Simulation summary

crystal; space group; case; method; remark; result
α-quartz silica; P3₂21; Sc_Si center, net spin 2 μB at charge +1 and 1 μB at charge 0, in a metastable form at charge +1; DFT (r2SCAN); "the same atoms are lower as another defect; one charge would lose its carrier to a band; this method missed its lab check"; "transition level above valence band (+1/0) -0.15 eV; transition level below conduction band (+1/0) 6.76 eV"
C_B–V_N complex in free-standing monolayer h-BN; -; -; rev-vdW-DF2; "an unsure charge correction; such values missed their lab check"; "transition level above valence band (-1/-2) 5.22 eV; transition level relative to the vacuum level (-1/-2) -0.76 eV"